Computed values

Zr5C4O in R-3m by DFT-r2SCAN → magnetic moment 0.00 μB/atom
B8 Cr3 Ni1 O24 Ru4 in R-3, rhombohedral by r²SCAN+U (remark: the magnetic order is undecided) → largest atomic moment 2.47 μB, magnetisation 0.19 T, lead of parallel spins over the best other order -19 meV per magnetic atom
Al1 B4 Mg1(11-24) slab in P6/mmm, hexagonal by r²SCAN+rVV10 → surface energy 2.31 J/m2
ordered W<sub>0.5</sub>Mo<sub>0.5</sub>SeS(01-15) slab in P3m1, trigonal by r²SCAN+rVV10 (remark: may be polar) → surface energy 1.16 J/m2
Ag1 F4 Li1(112) slab in I4/mcm, tetragonal by DFT-r2SCAN → surface energy 0.27 J/m2
Ge1 Sr1 in P2<sub>1</sub>2<sub>1</sub>2<sub>1</sub>, orthorhombic by DFT-r2SCAN → density 4.65 g/cm³, energy above competing phases 68 meV/atom, cohesive energy 3.49 eV/atom
K2MgCl4 in Fd-3m by r²SCAN+rVV10 → shear modulus 8 GPa, Young's modulus 21 GPa
ordered In<sub>0.75</sub>Al<sub>0.25</sub>As in P-43m, cubic by DFT-HSE06 → calculated band gap 1.03 eV
TeSe3O in P1 by r²SCAN+D4 → volume 26.1 Å³/atom
Al5 Ba2 Ir7 Pt2 Zr3 in Amm2, orthorhombic by DFT-r2SCAN → energy above competing phases 48 meV/atom, states at Fermi level 0.35 per eV per atom
KNaBa4C12H7 in P3m1 by DFT-r2SCAN → formation energy -0.29 eV/atom
Co1 Ga2 V1 in Fm-3m, cubic by r²SCAN+rVV10 → density 8.05 g/cm³, energy above competing phases 126 meV/atom, cohesive energy 4.19 eV/atom, states at Fermi level 0.39 per eV per atom
LuAcS3 in Pnma by DFT-HSE06 → calculated least direct gap 1.49 eV
B10 Hf4 Li2 Mg2 Na1 in P3m1, trigonal by DFT-r2SCAN → formation energy -0.70 eV/atom
Li7AlNb2O10 in P-1, (001) surface by DFT-r2SCAN → ionization potential 6.25 eV
As3 O6 Sb1 in P2<sub>1</sub>2<sub>1</sub>2<sub>1</sub>, orthorhombic by r²SCAN+rVV10 → shear modulus 22 GPa, Young's modulus 52 GPa
Cu5 Ge1 Ni1 Sn1 in Pm, monoclinic by DFT-HSE06 → magnetic moment 0.00 μB/atom
Al1 Br1 S1 in Pmmn, orthorhombic, Be dopant on an Al site by derived from HSE06, and from the study of a defect (r²SCAN+rVV10, against HSE06's band edges, with one trapped carrier's self-interaction removed) → distance of the dopant's acceptor level from the nearer band edge 1.01 eV
Ra6AgS5 in P-3m1, (01-12) surface by r²SCAN+rVV10 → surface energy 0.56 J/m2
B6 Li1 Si1 in Imma, orthorhombic by DFT-r2SCAN → bulk modulus 161 GPa
pyrite-type SnO2 in Pa-3 by DFT-r2SCAN → density 7.54 g/cm³, energy above competing phases 99 meV/atom, cohesive energy 4.75 eV/atom [measured: SnO2 (P42/mnm): cohesive energy 4.76 eV per atom (heats of formation); SnO2 (tetragonal, P42/mnm): density 6950 kg/m³ (293 K)]
ordered HfTe<sub>0.5</sub>S<sub>1.5</sub> in C2/m, monoclinic by the study of doping limits (r²SCAN+rVV10, against HSE06's band edges) → p-type doping limit above the valence-band top -0.60 eV, n-type doping limit below the conduction-band bottom -0.78 eV
Cd1 S2 Sr1(10-17) slab in R-3m, rhombohedral by r²SCAN+rVV10 → surface energy 0.66 J/m2
B20 Hf8 Mo4 Sc1 Sn3(0001) slab in P-3m1, trigonal by the study of adsorption in HSE06 (starting from r²SCAN's structures) → adsorption energy of H by HSE06 0.49 eV, adsorption energy of CO by HSE06 -0.74 eV, adsorption energy of H less that of CO by HSE06 1.23 eV